Simulation summary

PET-MAD-S 1.6+D3(BJ) (machine-learned potential) gives AsTeCl (P63mc) an atomic volume of 26.8 Å^3/atom.

DFT (LDA) predicts that La3SnO (Pm-3m) (-0.8% biaxial strain in the (001) plane) has an atomic volume of 24.5 Å^3/atom.